Calculated properties

Calculations on an O atom (bonded to 1 In, 1 Ga and 2 Zn; to 1 In and 3 Zn without the defect; 3.07 Å from the defect) at interstitial H (charge -1; as H on metal; nearest metals Zn at 1.6 Å, Zn at 1.7 Å, In at 3.2 Å, In at 3.4 Å and Zn at 3.4 Å) in amorphous InGaZnO4 of low density (5.53 g/cm³) with HSE06 on r2SCAN geometries (remark: such values missed their lab check; a learned potential made the glass; usually not the lowest form at this charge) yield a ¹⁷O NMR quadrupolar coupling parameter C_Q of -3.11 MHz.